crystal & space group & theory & remark & result \\
\hline
IrAl & P4/mmm & r2SCAN & doubtful: two programs disagree under PBEsol & optical constant n at 193 nm 2.371; optical constant k at λ = 193 nm 1.167 \\
yttrium gold oxide YAuO2 & R-3m & PBEsol & doubtful: two programs disagree under PBEsol & optical constant n at 193 nm 2.133 \\
KInF2Cl2 & P4/mmm & PBEsol & - & optical constant n at 193 nm 1.701; optical constant k at λ = 193 nm 0.297; static refractive index n(0) averaged over directions 1.613; refractive index difference ne − no 0.167 \\
MgHfIrAl & F-43m & PBEsol & - & optical constant n at 193 nm 1.596; optical constant k at λ = 193 nm 2.814; static refractive index n(0) averaged over directions 4.247; refractive index difference ne − no 0.000 \\
Pt-Al compound PtAl & P4/nmm & r2SCAN & doubtful: two programs disagree under PBEsol & optical constant n at 193 nm 1.907 \\
BaHfIrAl & F-43m & PBEsol & doubtful: two programs disagree under PBEsol & optical constant n at 193 nm 1.379; optical constant k at λ = 193 nm 2.492 \\
KAuO2 (potassium aurate(III)) & C2/m & PBEsol & doubtful: two programs disagree under PBEsol & optical constant n at 193 nm 1.611 \\
YSeCl & F-43m & PBEsol & - & optical constant n at 193 nm 1.911; optical constant k at λ = 193 nm 1.391; static refractive index n(0) averaged over directions 2.473; refractive index difference ne − no 0.000 \\
NaInF2Cl2 & P4/mmm & PBEsol & - & optical constant n at 193 nm 1.674; optical constant k at λ = 193 nm 0.484; static refractive index n(0) averaged over directions 1.609; refractive index difference ne − no 0.185 \\
RbAuO2 & C2/m & PBEsol & - & optical constant n at 193 nm 1.725; optical constant k at λ = 193 nm 0.955; static refractive index n(0) averaged over directions 2.055 \\
RbLiO & F-43m & PBEsol & - & optical constant n at 193 nm 1.646; optical constant k at λ = 193 nm 0.970; static refractive index n(0) averaged over directions 1.887; refractive index difference ne − no 0.000 \\